According to r²SCAN, GeSi5N8 (space group F-43m) (+0.8% uniaxial strain along [111]) has a lattice constant a of 7.824 Å, a density of 4.509 g/cm³, a mean nearest-neighbor separation of 1.835 Å, a distance from germanium to the closest atom in its first coordination shell of 1.847 Å, a first-shell Ge bond distance (max.) of 1.857 Å and an average strain perpendicular to the loading direction of -0.075 %.

According to r²SCAN, Co7Cu (space group Fm-3m) has a mean atomic volume of 10.9 Å³/atom.

At the PET-OMat-S (machine-learned potential) level, KAlSbH (space group R3m) shows a K_0 of 24 GPa.

According to TPSSh, RbKAu2SeS (space group Amm2) (+1% biaxial strain in the (001) plane, other dimensions held) has a theoretical E_g (direct) of 2.902 eV.